Task: estimate the r²SCAN result for Cu$_{3}$AsSe$_{4}$ (P$\bar{4}$3m, No. 215).
Answer: lattice parameter a 5.559 Å, density ρ 5.621 g/cm3 and average nearest-neighbour interatomic distance 2.395 Å
Experimentally, Cu3AsSe4 (I-42m) has a density of 5.61 g/cm³.

Q: What does PBEsol give for SrCa$_{3}$Zn$_{2}$N$_{2}$As$_{2}$ (Pm, No. 6)?
A: The onset of the high-absorption region (α ≥ 10/μm) is 2.043 eV, the optical reflectance for 589 nm light is 39.85 %, the refractive index n (λ = 589 nm) is 4.312, the extinction coefficient k at 589 nm is 0.677, the refractive index n (λ = 193 nm) is 1.463 and the extinction coefficient k at 193 nm is 1.812.

Q: What does r²SCAN give for TaCo$_{5}$Zn$_{4}$ (P4/mmm, No. 123) (remark: doubtful: the cell is unstable against strain in DFT)?
A: The elastic stiffness coefficient c$_{11}$ is 13.11 GPa, the elastic stiffness coefficient c$_{12}$ is 170.6 GPa, the elastic stiffness coefficient c$_{13}$ is 124.0 GPa, the elastic stiffness coefficient c$_{33}$ is 192.5 GPa and the elastic stiffness coefficient c$_{44}$ is 89.71 GPa.

Q: What does r²SCAN give for Mg$_{2}$CdZn$_{2}$O$_{5}$ (I$\bar{4}$m2, No. 119)?
A: The m$_{e}$* is 0.27 m₀.

Q: What does PBEsol give for Mn$_{2}$ReAl$_{5}$ (Amm2, No. 38)?
A: The ΔH$_{f}$ is -0.16 eV/atom.

Task: estimate the PBEsol result for PdCu$_{6}$Al$_{7}$ (P2/m, No. 10).
Answer: DOS near E$_{F}$ (about ±0.4 eV) 0.233 states/eV per atom

Task: estimate the PBEsol result for Sc$_{5}$In$_{3}$ (P4/mmm, No. 123).
Answer: average volume per atom 22.2 Å^3/atom

Q: What does HSE06@PBE give for a freestanding sheet of SnTe (tin(II) telluride)?
A: The calculated minimum direct band gap is 0.838 eV.

Q: What does PBEsol give for Ga2Si2S7 (C2/m)?
A: The minimum optical phonon frequency ω$_{min}$ at the Γ point (imaginary modes negative) is -148.0 1/cm.

Task: estimate the SevenNet-l3i5 (machine-learned potential) result for Zr$_{2}$GaB (R$\bar{3}$m, No. 166).
Answer: elastic stiffness coefficient c$_{44}$ 67.12 GPa, Poisson's ratio (Hill) 0.338, longitudinal sound speed in the polycrystalline material 5.079 km/s, shear sound speed (polycrystalline) 2.512 km/s and Debye temperature Θ$_{D}$ from the average sound velocity 320.8 K

Q: What does mBEEF give for TiNiCo2 (P4/mmm) (remark: doubtful)?
A: The magnetization M is 0.46 μB per atom.

Task: estimate the PBEsol result for 2H delafossite silver aluminate.
Answer: m$_{e}$* 0.49 m₀